r²SCAN predicts that tetragonal Cs2Rb4Co2O5 in P42/mnm has a total magnetic moment per atom of 0.00 μB per atom.
GGA-PBEsol gives RuNiGe2 in Pmc21 (+1.2% biaxial strain in the (001) plane) a density of states within about 0.2 eV of the Fermi energy of 0.288 states/eV per atom, an E_strain of 2.972 meV/atom and an average in-plane stress (σxx + σyy)/2 (tensile > 0) of 3.052 GPa.
GLLB-SC gives a sheet of In2Ga2SSe3 (remark: doubtful) a direction-averaged hole mass mh (harmonic mean) of 3.028 mₑ.
GGA-PBEsol predicts that orthorhombic HfZr2TiO8 in C222 (shear strain of +4.5% between the [010] and [100] directions) has a mean nearest-neighbour (NN) spacing of 2.006 angstrom, a minimum first-shell distance around Hf of 2.066 angstrom and a distance from hafnium to the furthest atom in its first coordination sphere of 2.075 angstrom.
GGA-PBEsol predicts that tetragonal TlCu4Se3 in P4/mmm has a volume per atom of 18.6 Å³/atom.
r²SCAN gives a two-dimensional (2D) nanosheet of V2MoReS8 a density of states within about 0.2 eV of the Fermi energy of 0.362 states/eV per atom.
GGA-PBEsol gives trigonal K2PdC2 in P-3m1 (same cell size and shape as Rb2PdC2) (remark: doubtful) a mean electronic dielectric constant ε∞ of 5.602 and a direction-averaged n(0) of 2.367.
r²SCAN predicts that trigonal Cd4Pb2S3Se3 in P3m1 has a computed lowest direct band-gap energy E_dir of 1.672 eV.